DFT results

## Pb2ZnSSe2 (Imm2)
DFT (r2SCAN) results
static dielectric constant κ: 18.2

## Mg₅PdGa (P4/mmm)
BLYP results
cell volume per atom: 21.2 Å³/atom

## CuHg₂GaTe₃S (P1)
DFT-PBEsol results
Hill shear modulus: 19.73 GPa
Hill-averaged Young's modulus: 52.57 GPa
maximum phonon frequency at Γ (simulation cell): 312.4 cm^-1
alloy formation enthalpy from the I4̄ parent compounds CuHg₂GaTe₄ and CuHg₂GaS₄: 16.46 meV/atom
polycrystalline Poisson's ratio ν (Hill average): 0.332
polycrystalline longitudinal sound velocity: 3.334 km s⁻¹

## TiGaN₂ (P4/mmm)
rSCAN results
density of states N(E) averaged over approximately EF ± 0.4 eV: 0.347 states/eV per atom